First-principles data

Within DFT (LDA), Sn₅SiGe₆ (#1) is found to have a near-Fermi-level density of states (DOS, window half-width ≈ 0.4 eV) of 0.119 states/eV per atom.

Within DFT-r2SCAN, RuNi₃Si₄ (#146) is found to have a near-Fermi-level density of states (DOS, window half-width ≈ 0.4 eV) of 0.285 states/eV per atom.

A cesium dopant on a potassium site in K₂HfNbO₆ (#225) (1 in 8) was studied in DFT (LDA), where its near-Fermi-level density of states (DOS, window half-width ≈ 0.4 eV) equals 0.500 states/eV per atom.

A beryllium dopant on a platinum site in Cu3Au-type Pt₃Sn (16.7% Be) was studied in DFT-HSE06, where its near-Fermi-level density of states (DOS, window half-width ≈ 0.4 eV) equals 0.328 states/eV per atom.

Within r²SCAN+rVV10, Zr₂Ta₂Se₇S (#156) (far pair) is found to have a near-Fermi-level density of states (DOS, window half-width ≈ 0.4 eV) of 0.352 states/eV per atom.

An aluminum dopant on a silver site in φ-AgIn₂ (1 in 8) was studied in DFT-PBEsol, where its near-Fermi-level density of states (DOS, window half-width ≈ 0.4 eV) equals 0.366 states/eV per atom.

Y₂Ni₄AlSi₃ (#115) was studied in DFT-PBEsol, where its near-Fermi-level density of states (DOS, window half-width ≈ 0.4 eV) equals 0.594 states/eV per atom.

Cu₃SbSe₄ (#121) was studied in r²SCAN+SOC, where its near-Fermi-level density of states (DOS, window half-width ≈ 0.4 eV) equals 0.332 states/eV per atom.

Y₂Rh₃PdGa₄ (#21) was studied in DFT-HSE06, where its near-Fermi-level density of states (DOS, window half-width ≈ 0.4 eV) equals 0.446 states/eV per atom.

Ca5AuZn4 (P4/mmm) was studied in DFT-PBEsol, where its near-Fermi-level density of states (DOS, window half-width ≈ 0.4 eV) equals 0.664 states/eV per atom.

Ta₄Co₇IrAl₄ (#71) (close pair) was studied in HSEsol, where its near-Fermi-level density of states (DOS, window half-width ≈ 0.4 eV) equals 0.147 states/eV per atom, its electron spin polarization in an energy window around E_F equals 92.04 %, its net spin magnetisation per cell equals 16 μ_B and its maximum local spin moment equals 1.470 μ_B.

Within DFT-r2SCAN, Sr₂RuRhO₆ (#148) is found to have a near-Fermi-level density of states (DOS, window half-width ≈ 0.4 eV) of 0.212 states/eV per atom, an electron spin polarization in an energy window around E_F of -25.64 % and a maximum local spin moment of 1.824 μ_B.